rhombohedral InCrO2 (R-3m), under biaxial strain of +1.5% in the (11-20) plane by MACE-MPA-0 (machine-learned potential) -> volume 13.8 Å³/atom
orthorhombic Ca6PtAg (Amm2) by PET-OMat-S (machine-learned potential) -> volume 32.5 Å³/atom